crystal; symmetry; method; result
FePt2Ag; R-3m, #166; DFT-r2SCAN; "unscreened Drude plasma energy 6.95 eV; smallest principal Drude plasma energy ħω_p 5.42 eV; first (lowest) plasmon energy 23.53 eV; −Re(ε)/Im(ε) at a wavelength of 633 nm 0.65; fraction of incident sunlight absorbed by an opaque specimen 31 %; VLT (10 nm film) 28 %"
Au8Ga2Sn; C2/m; DFT-r2SCAN; "unscreened Drude plasma energy 5.96 eV; smallest principal Drude plasma energy ħω_p 5.67 eV; −Re(ε)/Im(ε) at a wavelength of 633 nm 0.93; fraction of incident sunlight absorbed by an opaque specimen 25 %; VLT (10 nm film) 24 %; hyperbolic bandwidth 0.00 eV"
Zn5Ga; Amm2; DFT-r2SCAN; "unscreened Drude plasma energy 8.51 eV; smallest principal Drude plasma energy ħω_p 7.26 eV; first (lowest) plasmon energy 12.78 eV; −Re(ε)/Im(ε) at a wavelength of 633 nm 0.42; fraction of incident sunlight absorbed by an opaque specimen 20 %; VLT (10 nm film) 7 %"
Sc8P3S4; C2/m; DFT-r2SCAN; "unscreened Drude plasma energy 3.02 eV; smallest principal Drude plasma energy ħω_p 2.87 eV; first (lowest) plasmon energy 18.47 eV; fraction of incident sunlight absorbed by an opaque specimen 51 %; VLT (10 nm film) 56 %; hyperbolic bandwidth 0.00 eV"
RhSnSb; P21/c, #14; DFT-r2SCAN; "unscreened Drude plasma energy 3.09 eV; smallest principal Drude plasma energy ħω_p 2.72 eV; first (lowest) plasmon energy 16.07 eV; fraction of incident sunlight absorbed by an opaque specimen 51 %; VLT (10 nm film) 19 %; hyperbolic bandwidth 0.00 eV"
Sr4AlSb4; P42/nmc, #137; r2SCAN+rVV10; "unscreened Drude plasma energy 1.70 eV; smallest principal Drude plasma energy ħω_p 1.59 eV; first (lowest) plasmon energy 12.14 eV; fraction of incident sunlight absorbed by an opaque specimen 71 %; VLT (10 nm film) 54 %; hyperbolic bandwidth 0.00 eV"
YGe; Pnma, #62; DFT-r2SCAN; "unscreened Drude plasma energy 3.68 eV; smallest principal Drude plasma energy ħω_p 2.17 eV; first (lowest) plasmon energy 15.11 eV; fraction of incident sunlight absorbed by an opaque specimen 52 %; VLT (10 nm film) 28 %; hyperbolic bandwidth 0.25 eV"
Rh6CuAl5; Cmmm, #65; DFT-r2SCAN; "unscreened Drude plasma energy 4.36 eV; smallest principal Drude plasma energy ħω_p 4.09 eV; first (lowest) plasmon energy 19.89 eV; fraction of incident sunlight absorbed by an opaque specimen 45 %; VLT (10 nm film) 26 %; hyperbolic bandwidth 0.00 eV"
Rh3PdPt4; I4/mmm; DFT-r2SCAN; "unscreened Drude plasma energy 6.56 eV; smallest principal Drude plasma energy ħω_p 5.92 eV; −Re(ε)/Im(ε) at a wavelength of 633 nm 0.95; fraction of incident sunlight absorbed by an opaque specimen 20 %; VLT (10 nm film) 14 %; hyperbolic bandwidth 0.00 eV"
MgNiGa2; Cmcm; DFT-r2SCAN; "unscreened Drude plasma energy 6.01 eV; smallest principal Drude plasma energy ħω_p 4.58 eV; first (lowest) plasmon energy 14.58 eV; fraction of incident sunlight absorbed by an opaque specimen 35 %; VLT (10 nm film) 24 %; hyperbolic bandwidth 0.00 eV"
Hf2NbAu; P4/mmm; DFT-r2SCAN; "unscreened Drude plasma energy 5.40 eV; smallest principal Drude plasma energy ħω_p 4.51 eV; first (lowest) plasmon energy 14.93 eV; −Re(ε)/Im(ε) at a wavelength of 633 nm 0.15; fraction of incident sunlight absorbed by an opaque specimen 39 %; VLT (10 nm film) 27 %"
ScCuAuIn; F-43m, #216; DFT-r2SCAN; "unscreened Drude plasma energy 5.07 eV; first (lowest) plasmon energy 12.36 eV; −Re(ε)/Im(ε) at a wavelength of 633 nm 0.39; fraction of incident sunlight absorbed by an opaque specimen 43 %; VLT (10 nm film) 30 %; mean imaginary part of the interband dielectric function from 800 to 2500 nm 23"
Ca2Au7; Cmcm; DFT-r2SCAN; "unscreened Drude plasma energy 4.27 eV; smallest principal Drude plasma energy ħω_p 4.18 eV; −Re(ε)/Im(ε) at a wavelength of 633 nm 0.89; fraction of incident sunlight absorbed by an opaque specimen 33 %; VLT (10 nm film) 36 %; hyperbolic bandwidth 0.00 eV"
Zr2AlSi; P21/m; DFT-r2SCAN; "unscreened Drude plasma energy 3.55 eV; smallest principal Drude plasma energy ħω_p 2.62 eV; first (lowest) plasmon energy 16.74 eV; fraction of incident sunlight absorbed by an opaque specimen 49 %; VLT (10 nm film) 26 %; hyperbolic bandwidth 0.00 eV"
La4AuAsSe2; P2/m, #10; r2SCAN+rVV10; "unscreened Drude plasma energy 2.17 eV; smallest principal Drude plasma energy ħω_p 1.79 eV; first (lowest) plasmon energy 11.52 eV; fraction of incident sunlight absorbed by an opaque specimen 60 %; VLT (10 nm film) 66 %; hyperbolic bandwidth 0.00 eV"
Ta3NbGa2C2; P3m1, #156; DFT-r2SCAN; "unscreened Drude plasma energy 4.84 eV; smallest principal Drude plasma energy ħω_p 2.82 eV; first (lowest) plasmon energy 21.01 eV; fraction of incident sunlight absorbed by an opaque specimen 46 %; VLT (10 nm film) 26 %; hyperbolic bandwidth 0.00 eV"
ErPdAl; Pnma, #62; DFT-r2SCAN; "unscreened Drude plasma energy 3.74 eV; smallest principal Drude plasma energy ħω_p 2.94 eV; first (lowest) plasmon energy 14.48 eV; −Re(ε)/Im(ε) at a wavelength of 633 nm 0.22; fraction of incident sunlight absorbed by an opaque specimen 39 %; VLT (10 nm film) 24 %"
Y3CTe2; C2/c, #15; r2SCAN+rVV10; "unscreened Drude plasma energy 2.92 eV; smallest principal Drude plasma energy ħω_p 2.06 eV; first (lowest) plasmon energy 1.11 eV; transparency bandwidth above the plasmon resonance 0.27 eV; fraction of incident sunlight absorbed by an opaque specimen 66 %; VLT (10 nm film) 48 %"
La2CuAgSi2; P-6m2, #187; DFT-r2SCAN; "unscreened Drude plasma energy 2.08 eV; smallest principal Drude plasma energy ħω_p 0.81 eV; first (lowest) plasmon energy 13.06 eV; fraction of incident sunlight absorbed by an opaque specimen 51 %; VLT (10 nm film) 35 %; hyperbolic bandwidth 0.04 eV"
Ti2NbSi; P4/mmm, #123; DFT-r2SCAN; "unscreened Drude plasma energy 4.38 eV; smallest principal Drude plasma energy ħω_p 4.22 eV; first (lowest) plasmon energy 18.79 eV; −Re(ε)/Im(ε) at a wavelength of 633 nm 0.05; fraction of incident sunlight absorbed by an opaque specimen 40 %; VLT (10 nm film) 18 %"
TiNbCrIr; F-43m, #216; DFT-r2SCAN; "unscreened Drude plasma energy 3.38 eV; first (lowest) plasmon energy 9.47 eV; −Re(ε)/Im(ε) at a wavelength of 633 nm 0.06; fraction of incident sunlight absorbed by an opaque specimen 37 %; VLT (10 nm film) 11 %; mean imaginary part of the interband dielectric function from 800 to 2500 nm 43"
Ba2Zn2GeSi; P4mm, #99; DFT-r2SCAN; "unscreened Drude plasma energy 2.40 eV; smallest principal Drude plasma energy ħω_p 0.62 eV; first (lowest) plasmon energy 11.31 eV; fraction of incident sunlight absorbed by an opaque specimen 53 %; VLT (10 nm film) 18 %; hyperbolic bandwidth 0.14 eV"
YMgPt2; P4/mmm, #123; DFT-r2SCAN; "unscreened Drude plasma energy 6.34 eV; smallest principal Drude plasma energy ħω_p 6.12 eV; first (lowest) plasmon energy 10.21 eV; −Re(ε)/Im(ε) at a wavelength of 633 nm 0.71; fraction of incident sunlight absorbed by an opaque specimen 32 %; VLT (10 nm film) 31 %"
Ti8C4N; R-3m, #166; DFT-r2SCAN; "unscreened Drude plasma energy 2.38 eV; smallest principal Drude plasma energy ħω_p 1.79 eV; −Re(ε)/Im(ε) at a wavelength of 633 nm 0.06; fraction of incident sunlight absorbed by an opaque specimen 48 %; VLT (10 nm film) 33 %; mean imaginary part of the interband dielectric function from 800 to 2500 nm 34"
C14 Laves phase NbFe2; P63/mmc; DFT-r2SCAN; "unscreened Drude plasma energy 2.79 eV; fraction of incident sunlight absorbed by an opaque specimen 38 %; VLT (10 nm film) 14 %; mean imaginary part of the interband dielectric function from 800 to 2500 nm 47"
Pd2AuZn5; I4/mmm, #139; DFT-r2SCAN; "unscreened Drude plasma energy 7.07 eV; smallest principal Drude plasma energy ħω_p 6.63 eV; −Re(ε)/Im(ε) at a wavelength of 633 nm 2.9; fraction of incident sunlight absorbed by an opaque specimen 21 %; VLT (10 nm film) 47 %; hyperbolic bandwidth 0.00 eV"
Sr2Au; Pnma, #62; DFT-r2SCAN; "unscreened Drude plasma energy 2.31 eV; smallest principal Drude plasma energy ħω_p 1.97 eV; first (lowest) plasmon energy 3.47 eV; transparency bandwidth above the plasmon resonance 0.00 eV; −Re(ε)/Im(ε) at a wavelength of 633 nm 0.76; fraction of incident sunlight absorbed by an opaque specimen 38 %"
Zr2Fe3Co; P63/mmc, #194; DFT-r2SCAN; "unscreened Drude plasma energy 3.03 eV; smallest principal Drude plasma energy ħω_p 2.82 eV; first (lowest) plasmon energy 9.52 eV; −Re(ε)/Im(ε) at a wavelength of 633 nm 0.06; fraction of incident sunlight absorbed by an opaque specimen 40 %; VLT (10 nm film) 17 %"
MoRh3Zn2; P4/mmm; DFT-r2SCAN; "unscreened Drude plasma energy 6.00 eV; smallest principal Drude plasma energy ħω_p 4.81 eV; first (lowest) plasmon energy 12.71 eV; −Re(ε)/Im(ε) at a wavelength of 633 nm 0.16; fraction of incident sunlight absorbed by an opaque specimen 34 %; VLT (10 nm film) 16 %"
Cu2NiAl; P4/mmm; DFT-r2SCAN; "unscreened Drude plasma energy 6.57 eV; smallest principal Drude plasma energy ħω_p 5.52 eV; first (lowest) plasmon energy 18.02 eV; −Re(ε)/Im(ε) at a wavelength of 633 nm 0.39; fraction of incident sunlight absorbed by an opaque specimen 34 %; VLT (10 nm film) 32 %"
La2Pd2Cu15; R-3m, #166; DFT-r2SCAN; "unscreened Drude plasma energy 3.58 eV; smallest principal Drude plasma energy ħω_p 3.18 eV; first (lowest) plasmon energy 8.04 eV; −Re(ε)/Im(ε) at a wavelength of 633 nm 0.38; fraction of incident sunlight absorbed by an opaque specimen 32 %; VLT (10 nm film) 26 %"
CaV2Al20; Fd-3m, #227; DFT-r2SCAN; "unscreened Drude plasma energy 2.79 eV; first (lowest) plasmon energy 16.12 eV; −Re(ε)/Im(ε) at a wavelength of 633 nm 0.29; fraction of incident sunlight absorbed by an opaque specimen 29 %; VLT (10 nm film) 12 %; mean imaginary part of the interband dielectric function from 800 to 2500 nm 86"